Calculated properties

Within r²SCAN, K2LaBiSe4 (P2/m) is found to have a formation enthalpy of -1.5 eV/atom.
Ba2ZnF6 (P-3m1) was studied in HSE06, where its V/N equals 15 Å³ per atom.
LaCoH6 (R-3m) (-0.5% isotropic strain within the (0001) plane) was studied in PBEsol (remark: without LO-TO splitting), where its top zone-centre optical mode equals 1928 cm⁻¹.
YCd2SbO6 (R3) was studied in HISS, where its theoretical smallest direct gap equals 4.622 eV, its reciprocal of the direction-averaged inverse hole effective mass equals 2.743 mₑ, its shear modulus (VRH average) equals 77.42 GPa, its Young's modulus E in the Hill approximation equals 202.2 GPa, its stiffness matrix element C11 equals 310.1 GPa and its stiffness matrix element C12 equals 148.6 GPa.
HfRu2In (P4/mmm) was studied in HSE06, where its V/N equals 16 Å³ per atom.
Cs2Al2As2S (C2/m) was studied in r²SCAN, where its V/N equals 30 Å³ per atom.
Hf4ZnC2S (P-6m2) was studied in MACE-MPA-0 (machine-learned potential), where its minimum optical phonon frequency ω_min at the Γ point (imaginary modes negative) equals 52.14 cm⁻¹.
Within optB88-vdW, LuSc2F9 (R-3) (remark: doubtful: it includes the strain energy of another functional's geometry) is found to have a mixing enthalpy with respect to P-3m1 LuF3 and P-3m1 ScF3 of 3.147 meV atom⁻¹.
Within DD-RSH-CAM, ordered Mg0.2Zn0.8S0.8Se0.2 (R3m) is found to have a theoretical band gap E_g of 3.5 eV.
Within HSE06, Mg6ZrS8 (Fm-3m) is found to have a theoretical band gap E_g of 3.0 eV.
Within r2SCAN+SOC, AlAu2Cu9 (P-3m1) is found to have a density of states within about 0.4 eV of the Fermi energy of 0.306 states/eV per atom.
Sr2Mg5Ga3 (Amm2) was studied in PET-MAD-S 1.6 (machine-learned potential), where its shear modulus (VRH average) equals 18.92 GPa, its Young's modulus E in the Hill approximation equals 48.33 GPa, its frequency of the highest optical mode at Γ in the computed cell equals 276.5 cm⁻¹, its Poisson's ratio (Hill) equals 0.277, its v_L (polycrystal) equals 4.306 km/s and its transverse elastic wave velocity in the polycrystal equals 2.392 km/s.